Task: estimate the r2SCAN result for Cu2FeInSe4 (#121).
Answer: Cu RMS displacement per axis at 0 K 0.053 angstrom, Fe RMS displacement per axis at 0 K 0.047 angstrom, In RMS displacement per axis at 0 K 0.042 angstrom and Se RMS displacement per axis at 0 K 0.044 angstrom